Calculated properties

According to r²SCAN, an In atom (with a share of the trapped electrons; neighbours O at 2.08, 2.35, 2.35 and 2.48 Å; nearest metal In at 2.87 Å; 2.06 Å from the defect) at an O vacancy holding one H (charge -1; as H on metal; the missing O was bonded to 3 In; nearest metals In at 2.1 Å, In at 2.1 Å, In at 2.2 Å, Ga at 3.3 Å and In at 3.3 Å) in amorphous In-Ga-Zn-O (In:Ga:Zn = 2:1:2) (remark: not checked against measurements; a learned potential made the glass; metals trap two of the electrons, and in HSE06 such forms are almost never as stable as charge +1; without the cell's charged background, about 0.2 eV higher per unit of positive charge; with the core hole its sign may differ) has an initial-state In 1s binding-energy shift (relative to its element's mean in the defect-free film) of 0.49 eV and an initial-state In 1s binding-energy shift (relative to the same atom without the defect) of 0.24 eV.
According to r²SCAN, an In atom (with a share of the trapped electrons; neighbours O at 2.15, 2.23, 2.31, 2.48, 2.56 and 2.58 Å; nearest metal In at 2.87 Å; 3.04 Å from the defect) at interstitial H (charge -1; as a hydroxyl; nearest metals In at 2.7 Å, In at 2.7 Å, Ga at 2.9 Å, In at 3.0 Å and In at 3.0 Å) in a-InGaO (In:Ga = 1:1) (remark: not checked against measurements; a learned potential made the glass; metals trap two of the electrons, and in HSE06 such forms are almost never as stable as charge +1; without the cell's charged background, about 0.2 eV higher per unit of positive charge; with the core hole its sign may differ) has an initial-state In 1s binding-energy shift (relative to its element's mean in the defect-free film) of 0.30 eV and an initial-state In 1s binding-energy shift (relative to the same atom without the defect) of 0.17 eV.
At the r²SCAN level, an In atom (neighbours O at 2.11, 2.13, 2.30, 2.32 and 2.33 Å; H at 1.82 Å; nearest metal Zn at 3.03 Å; 1.82 Å from the defect) at an O vacancy holding two H (charge 0; as two H on metals; the missing O was bonded to 4 In; nearest metals In at 1.9 Å, In at 2.2 Å, In at 2.4 Å, In at 2.4 Å and Ga at 3.4 Å) in amorphous In-Ga-Zn-O (In:Ga:Zn = 3:1:2) (remark: not checked against measurements; a learned potential made the glass; with the core hole its sign may differ) shows an initial-state In 1s binding-energy shift (relative to its element's mean in the defect-free film) of 0.39 eV and an initial-state In 1s binding-energy shift (relative to the same atom without the defect) of 0.05 eV.
According to r²SCAN, an In atom (bonded to 6 O; 2.85 Å from the defect) at an O vacancy (charge +2; the missing O was bonded to 2 In and 2 Zn; nearest metals In at 1.8 Å, Zn at 2.2 Å, Zn at 2.5 Å, In at 2.9 Å and Zn at 3.2 Å) in a-InZnO (In:Zn = 1:5) (remark: not checked against measurements; a learned potential made the glass; without the cell's charged background, about 0.2 eV higher per unit of positive charge; with the core hole its sign may differ) has an initial-state In 1s binding-energy shift (relative to its element's mean in the defect-free film) of -0.20 eV and an initial-state In 1s binding-energy shift (relative to the same atom without the defect) of -0.26 eV.
At the r²SCAN level, an In atom (with a share of the trapped electrons; neighbours O at 2.05, 2.20 and 2.29 Å; H at 1.79 Å; nearest metal In at 2.85 Å; 1.79 Å from the defect) at an O vacancy holding one H (charge -1; as H on metal; the missing O was bonded to 3 In; nearest metals In at 1.9 Å, In at 1.9 Å, In at 2.0 Å, Zn at 2.9 Å and Ga at 3.5 Å) in InGaZnO4 (amorphous, quench rate = 3 K/ps) (remark: not checked against measurements; a learned potential made the glass; metals trap two of the electrons, and in HSE06 such forms are almost never as stable as charge +1; includes a lasting rearrangement of the glass; without the cell's charged background, about 0.2 eV higher per unit of positive charge; with the core hole its sign may differ) shows an initial-state In 1s binding-energy shift (relative to its element's mean in the defect-free film) of 0.47 eV and an initial-state In 1s binding-energy shift (relative to the same atom without the defect) of 0.20 eV.
At the r²SCAN level, an In atom (bonded to 6 O; 3.49 Å from the defect) at interstitial H (charge -1; as H on metal; nearest metals Ga at 1.6 Å, In at 1.9 Å, Ga at 2.7 Å, Zn at 3.1 Å and Ga at 3.2 Å) in amorphous In-Ga-Zn-O (In:Ga:Zn = 2:2:1) (remark: not checked against measurements; a learned potential made the glass; usually not the lowest form at this charge; without the cell's charged background, about 0.2 eV higher per unit of positive charge; with the core hole its sign may differ) shows an initial-state In 1s binding-energy shift (relative to its element's mean in the defect-free film) of 0.13 eV and an initial-state In 1s binding-energy shift (relative to the same atom without the defect) of -0.06 eV.
According to r²SCAN, an In atom (bonded to 5 O; to 6 O without the defect; 2.45 Å from the defect) at an O vacancy (charge +2; the missing O was bonded to 4 In; nearest metals In at 2.1 Å, In at 2.2 Å, In at 2.4 Å, In at 2.8 Å and In at 3.6 Å) in a-InZnO (In:Zn = 5:1) (remark: not checked against measurements; a learned potential made the glass; without the cell's charged background, about 0.2 eV higher per unit of positive charge; with the core hole its sign may differ) has an initial-state In 1s binding-energy shift (relative to its element's mean in the defect-free film) of -0.20 eV and an initial-state In 1s binding-energy shift (relative to the same atom without the defect) of -0.12 eV.
According to r²SCAN, an In atom (neighbours O at 2.03, 2.04, 2.22 and 2.60 Å; H at 1.80 Å; nearest metal In at 3.32 Å; 1.8 Å from the defect) at an O vacancy holding one H (charge +1; as H on metal; the missing O was bonded to 4 In; nearest metals In at 2.0 Å, In at 2.1 Å, In at 2.2 Å, In at 2.8 Å and In at 3.7 Å) in amorphous In-Ga-Zn oxide (In:Ga:Zn = 4:1:1) (remark: not checked against measurements; a learned potential made the glass; without the cell's charged background, about 0.2 eV higher per unit of positive charge; with the core hole its sign may differ) has an initial-state In 1s binding-energy shift (relative to its element's mean in the defect-free film) of 0.50 eV and an initial-state In 1s binding-energy shift (relative to the same atom without the defect) of 0.44 eV.
At the r²SCAN level, an In atom (bonded to 6 O; 3.99 Å from the defect) at an O vacancy (charge +2; the missing O was bonded to 1 In, 1 Ga and 1 Zn; nearest metals Zn at 2.2 Å, In at 2.2 Å, Ga at 2.3 Å, Zn at 3.3 Å and In at 3.4 Å) in amorphous In-Ga-Zn-O (In:Ga:Zn = 4:2:3) (remark: not checked against measurements; a learned potential made the glass; without the cell's charged background, about 0.2 eV higher per unit of positive charge; with the core hole its sign may differ) shows an initial-state In 1s binding-energy shift (relative to its element's mean in the defect-free film) of -0.44 eV and an initial-state In 1s binding-energy shift (relative to the same atom without the defect) of -0.05 eV.
According to r²SCAN, an In atom (bonded to 5 O; 2.76 Å from the defect) at interstitial H (charge +1; as a hydroxyl; nearest metals Zn at 2.5 Å, Zn at 2.6 Å, In at 2.8 Å, Zn at 2.8 Å and Zn at 2.9 Å) in amorphous In-Ga-Zn-O (In:Ga:Zn = 1:1:2) (remark: not checked against measurements; a learned potential made the glass; without the cell's charged background, about 0.2 eV higher per unit of positive charge; with the core hole its sign may differ) has an initial-state In 1s binding-energy shift (relative to its element's mean in the defect-free film) of 0.24 eV and an initial-state In 1s binding-energy shift (relative to the same atom without the defect) of 0.35 eV.
According to r²SCAN, an In atom (bonded to 5 O; to 6 O without the defect; 2.53 Å from the defect) at an O vacancy (charge +2; the missing O was bonded to 1 In, 1 Ga and 1 Zn; nearest metals Zn at 2.4 Å, In at 2.5 Å, Ga at 2.8 Å, Zn at 3.1 Å and Zn at 3.3 Å) in amorphous In-Ga-Zn-O (In:Ga:Zn = 1:3:2) (remark: not checked against measurements; a learned potential made the glass; without the cell's charged background, about 0.2 eV higher per unit of positive charge; with the core hole its sign may differ) has an initial-state In 1s binding-energy shift (relative to its element's mean in the defect-free film) of 0.14 eV and an initial-state In 1s binding-energy shift (relative to the same atom without the defect) of 0.09 eV.
According to r²SCAN, an In atom (neighbours O at 2.13, 2.15, 2.16 and 2.17 Å; H at 1.89 Å; nearest metal In at 3.25 Å; 1.89 Å from the defect) at an O vacancy holding two H (charge 0; as two H on metals; the missing O was bonded to 4 In; nearest metals In at 2.1 Å, In at 2.4 Å, In at 2.7 Å, In at 2.8 Å and In at 3.5 Å) in amorphous In2O3 (remark: not checked against measurements; a learned potential made the glass; includes a lasting rearrangement of the glass; with the core hole its sign may differ) has an initial-state In 1s binding-energy shift (relative to its element's mean in the defect-free film) of 0.75 eV and an initial-state In 1s binding-energy shift (relative to the same atom without the defect) of 0.58 eV.
According to r²SCAN, an In atom (bonded to 6 O; 2.72 Å from the defect) at interstitial H (charge -1; as a hydroxyl; nearest metals Zn at 2.6 Å, In at 2.7 Å, In at 2.8 Å, Zn at 2.9 Å and Zn at 2.9 Å) in amorphous In-Zn oxide (In:Zn = 1:3) (remark: not checked against measurements; a learned potential made the glass; it may ionize in a larger cell; metals trap two of the electrons, and in HSE06 such forms are almost never as stable as charge +1; without the cell's charged background, about 0.2 eV higher per unit of positive charge; with the core hole its sign may differ) has an initial-state In 1s binding-energy shift (relative to its element's mean in the defect-free film) of -0.30 eV and an initial-state In 1s binding-energy shift (relative to the same atom without the defect) of 0.09 eV.
At the r²SCAN level, an In atom (bonded to 5 O; 3.35 Å from the defect) at an O vacancy (charge 0; the missing O was bonded to 1 In, 1 Ga and 1 Zn; nearest metals Ga at 1.4 Å, Zn at 2.0 Å, In at 2.0 Å, In at 3.3 Å and Zn at 3.4 Å) in amorphous In-Ga-Zn-O (In:Ga:Zn = 2:3:1) (remark: not checked against measurements; a learned potential made the glass; with the core hole its sign may differ) shows an initial-state In 1s binding-energy shift (relative to its element's mean in the defect-free film) of -0.06 eV and an initial-state In 1s binding-energy shift (relative to the same atom without the defect) of 0.02 eV.
At the r²SCAN level, an In atom (bonded to 6 O; 3.51 Å from the defect) at an O vacancy holding one H (charge -1; as H on metal; the missing O was bonded to 1 In and 3 Ga; nearest metals Ga at 1.5 Å, Ga at 2.1 Å, Ga at 2.1 Å, In at 2.3 Å and In at 3.5 Å) in amorphous In-Ga oxide (In:Ga = 1:5) (remark: not checked against measurements; a learned potential made the glass; metals trap two of the electrons, and in HSE06 such forms are almost never as stable as charge +1; without the cell's charged background, about 0.2 eV higher per unit of positive charge; with the core hole its sign may differ) shows an initial-state In 1s binding-energy shift (relative to its element's mean in the defect-free film) of 0.03 eV and an initial-state In 1s binding-energy shift (relative to the same atom without the defect) of 0.08 eV.
According to r²SCAN, an In atom (bonded to 6 O; 3.85 Å from the defect) at interstitial H (charge +1; as a hydroxyl; nearest metals In at 2.5 Å, In at 2.6 Å, In at 2.8 Å, In at 2.9 Å and In at 2.9 Å) in a-InGaO (In:Ga = 3:1) (remark: not checked against measurements; a learned potential made the glass; without the cell's charged background, about 0.2 eV higher per unit of positive charge; with the core hole its sign may differ) has an initial-state In 1s binding-energy shift (relative to its element's mean in the defect-free film) of -0.34 eV and an initial-state In 1s binding-energy shift (relative to the same atom without the defect) of 0.03 eV.
According to r²SCAN, an In atom (bonded to 4 O; to 5 O without the defect; 2.65 Å from the defect) at an O vacancy holding one H (charge +1; as H on metal; the missing O was bonded to 3 In and 1 Ga; nearest metals In at 2.0 Å, Ga at 2.0 Å, In at 2.7 Å, In at 3.3 Å and Ga at 3.6 Å) in amorphous In-Ga-Zn-O (In:Ga:Zn = 2:1:1) (remark: not checked against measurements; a learned potential made the glass; without the cell's charged background, about 0.2 eV higher per unit of positive charge; with the core hole its sign may differ) has an initial-state In 1s binding-energy shift (relative to its element's mean in the defect-free film) of 0.04 eV and an initial-state In 1s binding-energy shift (relative to the same atom without the defect) of 0.25 eV.
At the r²SCAN level, an In atom (bonded to 5 O; 3.89 Å from the defect) at an O vacancy (charge +2; the missing O was bonded to 3 In and 1 Zn; nearest metals Zn at 2.1 Å, In at 2.2 Å, In at 2.3 Å, In at 2.3 Å and Ga at 3.4 Å) in amorphous In-Ga-Zn-O (In:Ga:Zn = 10:1:1) (remark: not checked against measurements; a learned potential made the glass; without the cell's charged background, about 0.2 eV higher per unit of positive charge; with the core hole its sign may differ) shows an initial-state In 1s binding-energy shift (relative to its element's mean in the defect-free film) of 0.16 eV and an initial-state In 1s binding-energy shift (relative to the same atom without the defect) of 0.10 eV.
According to r²SCAN, an In atom (bonded to 5 O; 2.46 Å from the defect) at an O vacancy (charge +2; the missing O was bonded to 1 In, 1 Ga and 1 Zn; nearest metals Ga at 2.3 Å, Zn at 2.4 Å, In at 2.5 Å, Ga at 2.7 Å and Zn at 3.2 Å) in amorphous In-Ga-Zn-O (In:Ga:Zn = 1:3:6) (remark: not checked against measurements; a learned potential made the glass; without the cell's charged background, about 0.2 eV higher per unit of positive charge; with the core hole its sign may differ) has an initial-state In 1s binding-energy shift (relative to its element's mean in the defect-free film) of -0.26 eV and an initial-state In 1s binding-energy shift (relative to the same atom without the defect) of -0.17 eV.
At the r²SCAN level, an In atom (bonded to 6 O; 3.80 Å from the defect) at an O vacancy (charge 0; the missing O was bonded to 3 In; nearest metals In at 1.7 Å, In at 1.8 Å, In at 2.8 Å, In at 3.3 Å and In at 3.7 Å) in a-InZnO (In:Zn = 2:1) (remark: not checked against measurements; a learned potential made the glass; with the core hole its sign may differ) shows an initial-state In 1s binding-energy shift (relative to its element's mean in the defect-free film) of -0.17 eV and an initial-state In 1s binding-energy shift (relative to the same atom without the defect) of 0.01 eV.
According to r²SCAN, an In atom (neighbours O at 2.12, 2.15, 2.21 and 2.28 Å; H at 1.73 Å; nearest metal In at 3.28 Å; 1.73 Å from the defect) at interstitial H (charge -1; as H on metal; nearest metals In at 1.7 Å, Zn at 2.8 Å, In at 3.1 Å, Ga at 3.2 Å and Ga at 3.2 Å) in amorphous In-Ga-Zn oxide (In:Ga:Zn = 3:2:1) (remark: not checked against measurements; a learned potential made the glass; usually not the lowest form at this charge; without the cell's charged background, about 0.2 eV higher per unit of positive charge; with the core hole its sign may differ) has an initial-state In 1s binding-energy shift (relative to its element's mean in the defect-free film) of -0.33 eV and an initial-state In 1s binding-energy shift (relative to the same atom without the defect) of -0.68 eV.
At the r²SCAN level, an In atom (bonded to 5 O; 3.45 Å from the defect) at interstitial H (charge -1; as H on metal; nearest metals Zn at 1.7 Å, Ga at 1.9 Å, Zn at 2.6 Å, Ga at 2.9 Å and In at 3.0 Å) in amorphous In-Ga-Zn-O (In:Ga:Zn = 1:2:1) (remark: not checked against measurements; a learned potential made the glass; usually not the lowest form at this charge; includes a lasting rearrangement of the glass; without the cell's charged background, about 0.2 eV higher per unit of positive charge; with the core hole its sign may differ) shows an initial-state In 1s binding-energy shift (relative to its element's mean in the defect-free film) of -0.01 eV and an initial-state In 1s binding-energy shift (relative to the same atom without the defect) of -0.11 eV.
At the r²SCAN level, an In atom (bonded to 5 O; to 6 O without the defect; 2.30 Å from the defect) at an O vacancy (charge 0; the missing O was bonded to 2 In and 2 Ga; nearest metals Ga at 1.5 Å, In at 1.9 Å, In at 2.3 Å, Ga at 2.5 Å and Ga at 3.4 Å) in amorphous In-Ga oxide (In:Ga = 1:2) (remark: not checked against measurements; a learned potential made the glass; with the core hole its sign may differ) shows an initial-state In 1s binding-energy shift (relative to its element's mean in the defect-free film) of -0.27 eV and an initial-state In 1s binding-energy shift (relative to the same atom without the defect) of 0.44 eV.